Al$_{4}$HfTiO$_{10}$ in No. 38 / HSE06 (remark: doubtful: the cell and its end members may not have kept one structure) / alloy formation enthalpy from the Cmcm parent compounds Al$_{2}$TiO$_{5}$ and Al$_{2}$HfO$_{5}$ 3.423 meV/atom